When Al_Si–Cᵢ in diamond cubic Si (charge -1, Cs symmetry) is calculated with PBEsol at r²SCAN's lattice, the mean distance from C to 3 Si neighbours (for the defect's C, 64-site cell, one k-point) is 1.792 Å. When C_O in low quartz (SiO₂) (charge -2, C1 symmetry) is calculated with HSE06 at r²SCAN's lattice, the mean distance from C to 3 Si neighbours (for the defect's C) is 1.759 Å. When C_N–O_N in beta-Si₃N₄ (charge 0, Cs symmetry) is calculated with RPBE at r²SCAN's lattice, the mean distance from C to 3 Si neighbours (for the defect's C) is 1.741 Å and the mean distance from O to 2 Si neighbours (for the defect's O) is 1.766 Å.